Calculated properties

crystal & space group & method & magnetization M [Bohr magnetons per atom] \\
\hline
TaMnIrPt & Pmmm & r2SCAN meta-GGA & 0.72 \\
RbKAsCl6 & P312 & r²SCAN+rVV10 & 0.00 \\
ZnTiW(PO4)3 & R3c & r²SCAN+U & 0.17 \\
CsCeF6 & P42/m & r2SCAN meta-GGA & 0.12 \\
LiNiAsO4 & Imma & r²SCAN+U & 0.00 \\
Ca2MnRh4Ge3 & P-4m2 & r2SCAN meta-GGA & 0.00 \\
MgUI6 & C2/c & r²SCAN+rVV10 & 0.25 \\
CaCo(SO4)2 & C2/m & r²SCAN+U & 0.00 \\
K2Ce2PuSe6 & C2/m & r²SCAN+rVV10 & 0.00 \\
Cr2Pd9In & P4/mmm & r2SCAN meta-GGA & 0.00 \\
Ba7Fe(BO3)6 & R-3 & r²SCAN+U & 0.12 \\
KFeRhSe3 & P-1 & r2SCAN meta-GGA & 0.00 \\
NaScPuBr6 & P-31c & r²SCAN+U & 0.67 \\
Ti3VPd12 & P4/mmm & r2SCAN meta-GGA & 0.12 \\
Co13Ni16 & I-43m & r2SCAN meta-GGA & 1.22 \\
Zr2Rh3Sn2 & R3m & r2SCAN meta-GGA & 0.14 \\
Sc6MnGa2 & P-62m & r2SCAN meta-GGA & 0.04 \\
Na2Cr2As2H & I4/mmm & r2SCAN meta-GGA & 0.00 \\
AgCr(PO4)2 & P-1 & r²SCAN+U & 0.08 \\
LaY14Mg & Amm2 & r2SCAN meta-GGA & 0.00 \\
Sr2Ni(SeO3)3 & P-1 & r²SCAN+U & 0.00 \\
cesium hexafluororhenate(IV) & Fm-3m & r2SCAN meta-GGA & 0.00 \\
NaCaMnBr5 & C2/c & r²SCAN+U+rVV10 & 0.00 \\
Na2NpSnO6 & P21/c & r2SCAN meta-GGA & 0.00 \\
Tl2PuBr6 & P21/c & r²SCAN+U & 0.44 \\
KPuVCl6 & P-31c & r²SCAN+U & 0.00 \\
VMn2Zn & P4/mmm & r2SCAN meta-GGA & 0.00 \\
NiPtSnO6 & P42nm & r²SCAN+U & 0.00 \\
Ti3Ni12Ga & P-6m2 & r2SCAN meta-GGA & 0.04 \\
RbPuGe2Br8 & P-1 & r²SCAN+rVV10 & 0.42 \\
Y2MgCo9 & R3m & r2SCAN meta-GGA & 1.14 \\
CaGdCuTe3 & Cmcm & r²SCAN+rVV10 & 0.00 \\